Computed values

LiCl5 in Cm; r2SCAN+rVV10; effective electron mass at 2° to the c direction 0.49 m_e; m_e*[010] 6.5 m_e; conduction-band effective mass 2° off the bc-plane normal 8.3 m_e
HfSn2 in Fddd; r2SCAN; CIELAB lightness 79; colour parameter a* 0.00; b* value 0.00; CIELAB chroma C* 0.00
Zr4Ga2CN in P-3m1; r2SCAN; shear modulus G 96.3 GPa; E-modulus 236 GPa; Poisson's ratio σ 0.23; theoretical density 6.65 g cm⁻³; bulk modulus of elasticity 144 GPa; A^U 0.04
Am2AtCl8Cs5S4 in Immm; r2SCAN+rVV10; ΔE_f -1.91 eV atom⁻¹
Br8FeNa3Tl3 in C2/m; r2SCAN+U+rVV10; mean atomic volume 31.3 A^3/atom
CdCsPuS3 in Cmcm; r2SCAN+rVV10; energy separation between the spin-up and spin-down valence band maxima 1.73 eV; spin splitting between the conduction band edges 1.05 eV
B3Cu2Ir3Pt in Amm2; r2SCAN; 2p orbital population per B atom (occupied states) 2.5; mean energy of the filled boron 2p states measured from the Fermi level -5.50 eV
HMoS in P21/m; r2SCAN+rVV10; DOS at E_F 0.31 per eV per atom
SrNb5O13 in Pbcm; r2SCAN; distance between the nearest niobium and oxygen atoms 1.84 Å; distance between the nearest strontium and oxygen atoms 2.54 Å
Rh3SbZn3 in R-3m; r2SCAN; avg. Bader vol. (Rh) 17.6 Å³; avg. Bader vol. (Zn) 12.6 Å³; avg. Bader vol. (Sb) 19.3 Å³
B9Ba3O18Y in P63/m; r2SCAN; ratio of bulk modulus to shear modulus 1.87; P-wave velocity V_P 5.04 km s⁻¹; S-wave velocity V_S 2.82 km s⁻¹; average elastic wave velocity v_m 3.14 km s⁻¹; Debye temperature 405 K; κ_ph,min 1.1 W/(m K)
CuRhSr6 in P-31c; r2SCAN; ρλ product along the least favorable axis 58.8 ×10⁻¹⁶ Ω m²